Computed values

A neutral Sr vacancy in SrFe2P4 (I4/mmm) (28-atom cell, from the pure elements) was studied in N12 (remark: doubtful: it includes the strain energy of another functional's geometry), where its formation energy E_f equals 3.2 eV.

Within r²SCAN, neutral antisite Zr on the Ru sublattice (Zr_Ru) in Ru₂NbZr (Fm-3m) (32-atom cell, from the pure elements) is found to have a formation energy E_f of 0.6 eV.

Within r²SCAN+rVV10, neutral O at an interstitial site (Oᵢ) in MoTiW₂Te₈ (P-6m2) (36-atom cell, from the pure elements) is found to have a formation energy E_f of -1.3 eV.

Neutral antisite Se on the S sublattice (Se_S) in Pt₂TiS₂Se₄ (P-3m1) (36-atom cell, from the pure elements) was studied in vdW-DF-C09 (remark: doubtful: it includes the strain energy of another functional's geometry), where its formation energy E_f equals 0.6 eV.

Within rVV10, a neutral O interstitial in Hf2Se3Te (Pm) (24-atom cell, from the pure elements) is found to have a formation energy E_f of -2.4 eV.

A neutral Ba-site vacancy (V_Ba) in ordered Ba₀.₈Ca₀.₂F₂ (I4/m) (30-atom cell, from the pure elements) was studied in optB88-vdW (remark: doubtful: it includes the strain energy of another functional's geometry), where its formation energy E_f equals 14.3 eV.

Within r²SCAN+rVV10, a neutral S-site vacancy (V_S) (site 2 of 3) in InTi₃S₆ (P-3m1) (30-atom cell, from the pure elements) is found to have a formation energy E_f of 2.6 eV.

A neutral La interstitial in CaLa2CSn (P4/mmm) (30-atom cell, from the pure elements) was studied in PET-OMAD-S (machine-learned potential), where its formation energy E_f equals 1.9 eV.

Within r²SCAN+rVV10, a neutral Mo-site vacancy (v_Mo) in VMo₂O₆ (P4₂/mnm) (36-atom cell, from the pure elements) (remark: doubtful: it includes the strain energy of another functional's geometry) is found to have a formation energy E_f of 3.2 eV.

Within vdW-DF-cx, a neutral Hf-site vacancy (V_Hf) (next to 6 S) in Sn₃Hf₂S₄Se₆ (P3m1) (45-atom cell, from the pure elements) (remark: doubtful: it includes the strain energy of another functional's geometry) is found to have a formation energy E_f of 8.6 eV.

A neutral Sn-site vacancy (V_Sn) (site 2 of 4) in Sn₈Cu₇Au (P-3m1) (48-atom cell, from the pure elements) was studied in r²SCAN+D3(BJ)-ATM+SOC (remark: doubtful: it includes the strain energy of another functional's geometry), where its formation energy E_f equals 1.7 eV.

Within r²SCAN+D3(BJ)-ATM, a neutral Au-site vacancy (V_Au) in BiAuCa (Cmc2₁) (24-atom cell, from the pure elements) (remark: doubtful: it includes the strain energy of another functional's geometry) is found to have a formation energy E_f of 0.4 eV.

Within HSE06, a neutral Ru-site vacancy (V_Ru) (next to 2 Rh and 10 Ru) in RhRu₅ (R32) (24-atom cell, Ru-rich) (remark: doubtful: it includes the strain energy of another functional's geometry) is found to have a formation energy E_f of 2.9 eV.

A neutral La-on-Sc antisite in LaScNiP2 (P63mc) (30-atom cell, from the pure elements) was studied in PBEsol, where its formation energy E_f equals 1.4 eV.

A neutral Ti-on-Ta antisite (6-fold site) in Ti3Ta3Si4 (C2) (30-atom cell, from the pure elements) was studied in PBEsol (remark: doubtful: it relaxed to a cell whose proportions differ from the given one's by over 8%), where its formation energy E_f equals -0.3 eV.

A neutral Te-site vacancy (V_Te) (4-fold site) in K₂Te₅ (C2/m) (28-atom cell, K-rich) was studied in r²SCAN (remark: doubtful), where its formation energy E_f equals 0.3 eV.

A neutral Cu-on-Au antisite (site 1 of 2) in Au3Cu5Sn8 (P-3m1) (48-atom cell, from the pure elements) was studied in optB86b-vdW (remark: doubtful: it includes the strain energy of another functional's geometry), where its formation energy E_f equals 0.4 eV.

Within PET-OMat-S (machine-learned potential), a neutral Hf vacancy in YHfGe (P4/nmm) (24-atom cell, from the pure elements) is found to have a formation energy E_f of 1.4 eV.

A neutral Zn-site vacancy (V_Zn) (site 3 of 5) in Zn₅Cd₂BeTe₈ (R3m) (48-atom cell, from the pure elements) was studied in PBEsol, where its formation energy E_f equals 2.1 eV.

Within HSE06, a neutral Sr-site vacancy (V_Sr) (3-fold site) in AgPd₂Sr₅ (Fmmm) (32-atom cell, from the pure elements) (remark: doubtful: it includes the strain energy of another functional's geometry) is found to have a formation energy E_f of 1.2 eV.

Within LDA, a neutral Mg-site vacancy (V_Mg) (13-fold site) in PtRh₂Mg₅ (Pbam) (32-atom cell, from the pure elements) (remark: doubtful: it includes the strain energy of another functional's geometry) is found to have a formation energy E_f of 2.7 eV.

Within PET-OMAD-S (machine-learned potential), a neutral Sn vacancy (5-fold site) in La2Rh4GaSn3 (P-4m2) (30-atom cell, from the pure elements) is found to have a formation energy E_f of 1.9 eV.

A neutral K-site vacancy (V_K) in PbCuK₂N₆O₁₂ (Fmmm) (44-atom cell, from the pure elements) was studied in MACE-MPA-0 (machine-learned potential), where its formation energy E_f equals 3.4 eV.

Neutral antisite Ta on the Al sublattice (Ta_Al) in AlTaY (P4/nmm) (24-atom cell, from the pure elements) was studied in PBEsol, where its formation energy E_f equals 1.8 eV.

Within PBEsol, a neutral native Cu interstitial (Cuᵢ) in Cu₂BaSi (Pmmn) (32-atom cell, from the pure elements) is found to have a formation energy E_f of 1.3 eV.

A neutral Ba-site vacancy (V_Ba) in BiSnBa₂O₆ (Fm-3m) (40-atom cell, from the pure elements) was studied in HSE06 (remark: doubtful: it includes the strain energy of another functional's geometry), where its formation energy E_f equals 6.5 eV.

A neutral Rh-site vacancy (V_Rh) in Al₃Rh₄Ti (P4/mmm) (32-atom cell, from the pure elements) was studied in r²SCAN, where its formation energy E_f equals 1.8 eV.

Within r²SCAN, a neutral Se vacancy (site 1 of 2) in MgPb3S2Se2 (Pmm2) (32-atom cell, from the pure elements) is found to have a formation energy E_f of 2.5 eV.

Neutral antisite Sc on the Co sublattice (Sc_Co) in PdCo₂Sc₃ (P4/mmm) (24-atom cell, from the pure elements) was studied in HSE06 (remark: doubtful: it includes the strain energy of another functional's geometry), where its formation energy E_f equals 2.9 eV.

Within r²SCAN+D3(BJ), a neutral In-site vacancy (V_In) (site 2 of 4) in GaIn₄P₂Sb₃ (P1) (30-atom cell, from the pure elements) (remark: doubtful) is found to have a formation energy E_f of 3.5 eV.

A neutral Ca-on-Pd antisite (5-fold site) in Ca2PtPd3Ga4 (P-4m2) (30-atom cell, from the pure elements) was studied in PBEsol, where its formation energy E_f equals 2.3 eV.

Neutral antisite Fe on the Ir sublattice (Fe_Ir) in IrFe₇ (I4/mmm) (32-atom cell, Fe-rich) was studied in MS-B86bl (remark: doubtful: it includes the strain energy of another functional's geometry), where its formation energy E_f equals -0.2 eV.